r²SCAN predicts that IO6Ra2Rb in R-3, #148 has an enthalpy of formation of -1.84 eV/atom.